DFT results

crystal & space group & theory & remark & ⟨v_F⟩ [10⁵ m/s] \\
\hline
HfZrN2 & P-6m2, No. 187 & r2SCAN & doubtful & 5.902 \\